palladium monosilicide in P2_13 / PET-OMAD-S (machine-learned potential) / aggregate compressional wave velocity V_P: 5.197 km s⁻¹ / shear sound speed (polycrystalline): 2.094 km s⁻¹ / θ_D from elastic constants: 293.5 K